Q: What does r²SCAN give for niobium (Nb) (space group Im-3m)?
A: The relative spread of the superconducting gap over the Fermi surface (r2SCAN, with any SOC correction) is 22 %, the clean-limit λ_L (r2SCAN, SOC-corrected where applicable) is 34 nm, the intrinsic coherence length ξ_0 (r²SCAN, SOC-corrected where applicable) is 16 nm, the λ⟨ω²⟩ (r2SCAN, with any SOC correction) is 368 meV², the logarithmic moment ω_log of the Eliashberg spectral function at the r2SCAN level, after any spin-orbit correction is 11.0 meV and the thermodynamic critical magnetic field at 0 K is 397 mT.